Simulation summary

formula	functional	remark	log10 of the high-pressure-limit rate constant (cm³ molecule⁻¹ s⁻¹) at 100 °C	log10 of the high-pressure-limit rate constant (cm³ molecule⁻¹ s⁻¹) at 200 °C	log10 of the high-pressure-limit rate constant (cm³ molecule⁻¹ s⁻¹) at 300 °C	log10 of the high-pressure-limit rate constant (cm³ molecule⁻¹ s⁻¹) at 400 °C
reaction of W(OH)F5 with H2O to form W(OH)2F4 and HF in the gas phase	transition-state theory with Eckart tunneling on ωB97M-V//ωB97X-D3(BJ)	this method missed its lab check on rates	-23.9	-21.9	-20.7	-19.7